DFT results

According to DD-PBE0 on HSE06 geometries, H<sub>i</sub>-Ge<sub>Si</sub> in Si (charge 0, spin 1/2, about C3v symmetry, nucleus: Si with 4 Si at 2.34 to 2.36 Å, 8.15 Å from the atom with the most spin, mean of 3 alike) (remark: this charge is never the stable one; probably depends on the cell's size; the isotropic part lacks core polarization) has an isotropic hyperfine constant a(²⁹Si) of -23.6 MHz and a ²⁹Si anisotropic hyperfine parameter b (with A∥ = a + 2b) of -0.67 MHz.
According to hybrid DFT (HSE06), Si on N's site next to a vacancy of N in beta-Si3N4 (P63/m) (charge -3, spin 1/2, on the N site with 3 Si at a mean 1.74 Å and the N site with 3 Si at a mean 1.74 Å, about C1 symmetry, nucleus: Si with 3 N at 1.74 to 1.79 Å and 1 Si at 2.20 Å, 4.74 Å from the atom with the most spin) (remark: the isotropic part lacks core polarization) has an isotropic hyperfine constant a(²⁹Si) of -110 MHz and a ²⁹Si anisotropic hyperfine parameter b (with A∥ = a + 2b) of -4.46 MHz.
According to r2SCAN on HSE06 geometries, the B<sub>C</sub> defect in 4H-SiC (P6<sub>3</sub>mc, no. 186) (4H polytype, charge +1, spin 1, on the quasi-cubic site of C, about Cs symmetry, nucleus: Si with 3 C at 1.87 to 1.88 Å and 1 B at 2.01 Å, 2.01 Å from the atom with the most spin) (remark: the ground state is unsure; the isotropic part lacks core polarization) has an isotropic hyperfine constant a(²⁹Si) of 1.37 MHz and a ²⁹Si anisotropic hyperfine parameter b (with A∥ = a + 2b) of -6.85 MHz.
According to r2SCAN on HSE06 geometries, C on O's site next to C on O's site in alpha-quartz SiO2 (P3221) (charge +1, spin 1/2, about C1 symmetry, nucleus: Si with 3 O at 1.59 to 1.60 Å and 1 C at 1.88 Å, 3.08 Å from the atom with the most spin) (remark: this charge is never the stable one; the isotropic part lacks core polarization) has an isotropic hyperfine constant a(²⁹Si) of -88.6 MHz and a ²⁹Si anisotropic hyperfine parameter b (with A∥ = a + 2b) of -7.75 MHz.